Calculated properties

With r²SCAN molecular dynamics, we obtain for the recoil ejection of Zn from the surface of adsorbate-free ZnO(10-10) (wurtzite) (Zn recoil of 10.81 eV, one trajectory, polar 50° from the outward normal, azimuth random among open directions, Zn 0.34 Å below the topmost atom with 3 bonds to surface O atoms, 1.34 nm² cell, 0 K) (remark: may be off, as the trajectory didn't conserve energy well) a Zn restoring force (t = 169.39 fs) of 0.25 eV/Å and a Zn restoring force (t = 217.39 fs) of 0.13 eV/Å.